First-principles data

Crystal & Symmetry & System & Theory & Remark & Result \\
\hline
Zr2InN & P63/mmc & - & r2SCAN+SOC & - & density of states N(E) averaged over approximately EF ± 0.4 eV 0.387 states/eV per atom \\
BaMg6Al2 & P4/mmm & - & TM & - & density of states N(E) averaged over approximately EF ± 0.4 eV 0.443 states/eV per atom \\
triclinic LiO8 & #2 & - & rVV10 & doubtful: a missing or small moment may come from starting with too little spin, or none & density of states N(E) averaged over approximately EF ± 0.4 eV 0.328 states/eV per atom \\
SnSi3 & P3m1 & neutral Si vacancy (site 6 of 6), 32-atom cell & SG4 & - & density of states N(E) averaged over approximately EF ± 0.4 eV 0.197 states/eV per atom \\
monoclinic Bi4CuNi2 & #11 & silver-on-copper substitution (Ag_Cu), 1 in 4 & HSE06 & - & density of states N(E) averaged over approximately EF ± 0.4 eV 0.288 states/eV per atom \\
orthorhombic Au4Ba2Ga3Zn & #21 & lead-on-gallium substitution (Pb_Ga) (4-fold site), 1 in 9 & PBEsol & - & density of states N(E) averaged over approximately EF ± 0.4 eV 0.511 states/eV per atom \\
orthorhombic LaP2Rh2 & #67 & yttrium-on-lanthanum substitution (Y_La), 1 in 6 & r2SCAN & - & density of states N(E) averaged over approximately EF ± 0.4 eV 0.488 states/eV per atom \\
cubic Pd13Te3 & #227 & indium-on-palladium substitution (In_Pd) (next to 10 Pd and 4 Te), 1 in 26 & LDA & - & density of states N(E) averaged over approximately EF ± 0.4 eV 0.571 states/eV per atom \\
monoclinic ordered Sr0.7Ca0.3 & #12 & scandium-on-strontium substitution (Sc_Sr) (site 3 of 4), 14.3% Sc & r2SCAN-L & - & density of states N(E) averaged over approximately EF ± 0.4 eV 1.486 states/eV per atom \\
orthorhombic Al10CuMo4Ni & #47 & neutral molybdenum vacancy (V_Mo) (site 1 of 3), 32-atom cell & HSE06 & - & density of states N(E) averaged over approximately EF ± 0.4 eV 0.222 states/eV per atom \\
monoclinic AlLa4SbSe2 & #10 & - & PBEsol & - & density of states N(E) averaged over approximately EF ± 0.4 eV 0.598 states/eV per atom \\
tetragonal CoNbRu5Ta & #123 & - & LDA & - & density of states N(E) averaged over approximately EF ± 0.4 eV 1.132 states/eV per atom \\
hexagonal FeIn2Y6 & #189 & gallium-on-indium substitution (Ga_In), 1 in 6 & LDA (VWN) & - & density of states N(E) averaged over approximately EF ± 0.4 eV 1.355 states/eV per atom; net spin magnetisation per cell 0.028 μB; largest local magnetic moment (spin contribution) 0.921 μB \\
cubic FeV3 & #223 & zinc-on-iron substitution (Zn_Fe), 1 in 8 & HSE06 & - & density of states N(E) averaged over approximately EF ± 0.4 eV 0.498 states/eV per atom \\
tetragonal Hf4N5 & #87 & carbon-on-nitrogen substitution (C_N) (4-fold site), 1 in 20 & PBEsol & - & density of states N(E) averaged over approximately EF ± 0.4 eV 0.165 states/eV per atom \\
tetragonal MoNTa & #129 & - & HSE06 & - & density of states N(E) averaged over approximately EF ± 0.4 eV 0.223 states/eV per atom \\